First-principles data

Formula; Space group; System; Method; Remark; Result
amorphous Ta2O5 surface bearing 4.7 OH groups per nm²; -; reaction MoOF4 → MoOF3* + F*, 1.27 nm² of surface per supercell; ωB97M-V//r²SCAN+rVV10; "not checked against measurements; one patch of a glass that a learned potential made; the slab has a lower form"; ΔE, separated reactants → adsorbed products -1.30 eV
gas-phase OH⁺ formation via e⁻ + Si(OH)2 → Si(OH) + OH⁺ + 2e⁻; -; -; CCSD(T)//ωB97X-D3(BJ); not checked against measurements; thermodynamic threshold energy at 0 K 18.30 eV
NiAl; Pm-3m; step along [011] on the Al-ended (100) surface, unreconstructed, one layer high, from the vicinal (5 -1 1) surface with terraces 10.1 Å wide, lowest-energy edge termination in PBEsol at midway chemical potentials, whose least coordinated atom is Al with 7 neighbours, with 1 fewer Al atom per period than the crystal and its terraces would have, for the Al atom with 7 neighbours within 2.98 Å; DFT-PBEsol; -; "displacement u_⊥ from the bulk lattice site (normal to the vicinal plane, positive outwards) -0.13 Å; average bond length change relative to bulk -2.3 %"
reaction Ru(acac)2(CO)2* → Ru(CH3C(O)CHC(CH2)O)(acac)(CO)2* + H* on Ru(0001) precovered with 15.7 Si per nm²; -; 1.59 nm² cell, acac: acetylacetonate; r²SCAN+rVV10//rev-vdW-DF2; "the same calculation in rev-vdW-DF2 missed its lab check on clean surfaces' barriers; the search may have missed a lower arrangement of the layer; the barrier may be too low, as DFT didn't follow the whole path; it binds differently on the clean surface; the clean surface's cell may differ in width"; ΔΔE_TS (covered − clean, each vs. gas phase) 3.16 eV
perovskite-phase SrTiO3 with Nb occupying 1 of the Ti sites and N occupying 1 of the O sites in 4 formula units; -; lowest-energy configuration found, zero stress, space group P4, pseudocubic axes a ≤ b ≤ c, single-domain response at 0 K and constant strain; r²SCAN+rVV10 with PBEsol's Born charges and ε∞; "this method missed its lab check; a very soft mode makes the permittivity uncertain along one axis; functionals disagree on whether it's polar; the cell is polar, so this may be a frozen ferroelectric's response; omits the quantum motion that keeps real SrTiO3 non-polar"; "minimum eigenvalue of the total (electronic + ionic) dielectric tensor 39.4; intermediate principal value of the static permittivity tensor 276; largest eigenvalue of the static dielectric tensor 276"
aqueous conversion of [Y(C2O4)(H2O)7]⁺ (tricapped trigonal prismatic, singlet, ligand bound by 2 carboxyl O) to [Y(C2O4)(H2O)6]⁺ (square antiprismatic, singlet, ligand bound by 2 carboxyl O); -; "balanced by liquid water; ligand, in any protonation state: oxalate"; r²SCAN-D4/SMD//B3LYP-D4 with no outer waters; not checked against measurements; standard-state Gibbs free energy change (25 °C) -15.2 kJ/mol
Lu-doped wurtzite AlN with Lu on 16.7% of cation sites; -; film orientation (0001), -3% biaxial strain, single quasi-random Al40Lu8N48 supercell, mono-domain; DFT-PBEsol; not checked against measurements; "piezoelectric stress constant e33 1.16 C/m²; piezoelectric stress constant e31 -0.77 C/m²; piezoelectric stress constant e15 -0.57 C/m²; e31,f piezoelectric coefficient of a substrate-clamped film -1.21 C/m²"
4H-carborundum; -; fluorine replacing carbon (F_C), 4H polytype, off-center F on the hexagonal C site, charge state +1, free-carrier scattering neglected, directionally averaged; HSE06 (partly with r²SCAN force constants) + T-matrix and Boltzmann transport; "the same calculation in r2SCAN missed its lab check on dopants that give free carriers; the defect's scattering is probably a little low; rough, as it's largely extrapolated to long waves; from a small supercell, whose images affect the defect strongly"; k_L (300 K, defect conc. 1e21 cm⁻³) 65.1 W/m·K
NH2/NH-terminated amorphous Si3N4 (4.3 NH2/nm², 4.3 NH/nm²); -; "RuO4 adsorbed on a full inhibitor layer of hexafluoroacetylacetone (enol) (bound by Hhfac + NH2* → C5HO2F6* + NH3; 1.7 per nm²), less one molecule per cell,, in-plane cell area 1.16 nm², pressure of the gas 10 Pa"; transition-state theory on HSE06-D3(BJ)//r²SCAN+rVV10; "not checked against measurements; one patch of a glass that a learned potential made; the slab has a lower form; with estimated vibrations"; lg θ_eq for molecular adsorption at 250 °C, with no reactions considered -5.9
Ge–Si scission by HF2⁻(aq) in SiGe underneath its native oxide (cluster model: Ge(OSiH3)2(SiH3)-SiH3); -; 1 M etchant, 3 more waters treated explicitly, associative channel; PBE0-D3(BJ)/SMD//B3LYP-D4; "this method missed its lab check; rough, as its top isn't a saddle; ωB97M-V's barriers for Ge and SiGe are far above those from measured etch rates"; "maximum Gibbs energy rise from the reactants or any minimum to a later transition state at 25 °C 148.0 kJ/mol; lg(k/s⁻¹) per bond from Eyring theory at 25 °C and c(etchant) = 1 mol/L -13.1"
the reaction CH3CHCH* → CH3CCH* + H* on Mo/Si-terminated tetragonal MoSi2(110); -; -; optB88-vdW//rev-vdW-DF2; the same calculation in rev-vdW-DF2 missed its lab check; E_TS − E_IS, with the adsorbed reactant as initial state 0.33 eV
gaseous TiF4(CO)⁺; -; doublet, in loosely held pieces, cation of: carbonyltetrafluorotitanium; ωB97X-D3(BJ); DFT may falsely share the charge between the ion's pieces; "zero-point energy 0.442 eV; lowest harmonic vibrational wavenumber 33 cm^-1; harmonic wavenumber of the highest-frequency mode 2190 cm^-1"
an isolated pair of neutral S and Pd atoms; -; lowest electronic state found, relative to the separate atoms; scalar-relativistic r²SCAN; not checked against measurements; interaction energy at a separation of 2 Å -3.255 eV
amorphous Ga-Zn mixed oxide with a molar Ga-to-Zn ratio of 5:1; -; "Ga atom (neighbours O at 1.83, 1.92 and 1.96 Å; H at 2.19 Å; nearest metal Ga at 2.87 Å; 1.34 Å from the defect) with the most spin in its sphere at an O vacancy holding one H (charge 0; as H on metal; the missing O was bonded to 3 Ga; nearest metals Ga at 1.3 Å, Ga at 1.7 Å, Ga at 2.8 Å, Ga at 3.3 Å and Ga at 3.5 Å)"; HSE06 on r²SCAN geometries; "a learned potential made the glass; this form is never the stable one in HSE06"; "local s spin magnetization inside the PAW sphere 0.091 electrons; n_p↑ − n_p↓ within the atomic PAW sphere 0.076 electrons; d contribution to the atomic spin moment inside the PAW sphere 0.010 electrons"
single Al impurity in hydrogenated a-SiC with 42% H; -; averaged over the lowest-energy site in each cell; PBEsol on r²SCAN geometries; "not checked against measurements; the glass is a bond-switching model; charge or spin leaves the guest in some cells; a charge between them is left out, as it didn't stay on the guest; inside a band"; ε(3+/+) − E_v -0.49 eV
perovskite KNbO3; -; (001) film at -2% biaxial strain, space group P4mm, pseudocubic axes a ≤ b; DFT (LDA); not checked against measurements; "a-axis lattice constant 3.885 Å; lattice parameter b 3.885 Å; c-axis lattice constant 4.057 Å; V_f.u. 61.22 Å3; average cation–anion–cation bond angle between linked octahedra 172.6 °"